Calculated properties

DFT (PBEsol) predicts that the (100) surface of TbAg2Si2 (I4/mmm) (4.1 Å film) has a surface energy of 1.41 J/m².

DFT (PBEsol) gives the (001) surface of Zr3Au2Zn4 (C2/m) (7.0 Å film) a surface energy of 1.52 J/m².

r2SCAN meta-GGA gives gallium-site boron (5-fold site) in Ga$_{2}$GeO$_{5}$ (Pnnm, no. 58) (1 in every 8 substituted) a substitution energy of 0.72 eV.

HSE06 hybrid DFT predicts that a freestanding sheet of InCrS$_{3}$ (Cmc2$_{1}$, no. 36) (thickness of 2 layers) has an electron affinity of 4.75 eV.